Simulation summary

Crystal, Symmetry, Functional, Formation enthalpy [eV per atom]
intermetallic Pt5InAl4, P4/mmm, r²SCAN, -0.90